Al2PbAs2S (space group No. 160) by r2SCAN → crystallographic density D_x 5.04 g/cc, signed distance to the hull of all other phases (positive above) 52 meV/atom, cohesive energy 3.72 eV atom⁻¹
Sn5Sb2Te6Se2 (space group P-3m1) by r²SCAN+rVV10 → calculated E_g 0.00 eV
PdBF7 (space group No. 4) by r2SCAN → highest magnetic moment on any atom 0.11 μ_B, magnetization 0.02 T, magnitude of the spin polarisation P at the Fermi energy 41 %, E(lowest non-FM order) − E(FM) 7 meV per magnetic atom
V2O2BrCl (space group No. 146) by PBE → net magnetization 0.67 Bohr magnetons per atom
Cs2Ti2O5 (cesium dititanate) (space group No. 166) by G0W0 with the Bethe-Salpeter equation (from r²SCAN) → calculated optical energy gap from BSE on top of G0W0 4.21 eV, lowest zero-momentum exciton energy E_X (G0W0/BSE) 4.21 eV, calculated electron–hole binding energy counted in the optical gap E_opt 1.55 eV
Ba2YNbO6 (BYNO) (space group No. 225) by r2SCAN → crystallographic density D_x 6.06 g/cc, signed distance to the hull of all other phases (positive above) -68 meV/atom, cohesive energy 6.56 eV atom⁻¹ [experimental value: density 6.11 g/cm³]
HfCoSiH (space group No. 129) by r2SCAN → V/N 11.1 A^3/atom
CsAgCdTe2 (space group No. 119) by r²SCAN+rVV10 → net magnetization 0.00 Bohr magnetons per atom
RbTl4Cl5 (space group No. 83) by r²SCAN+rVV10 → E_f -1.43 eV atom⁻¹
MnRh3As (space group No. 129) by PBE → V/N 14.9 A^3/atom
LiCN (lithium cyanide) (space group No. 186) by r2SCAN → static k value 4.1
TiOF2 (titanium oxyfluoride) (space group No. 152) by PBEsol → crystallographic density D_x 3.06 g/cc [experimental value: TiOF2 (cubic, Pm-3m): density 3.09 g/cm³ (X-ray diffraction)]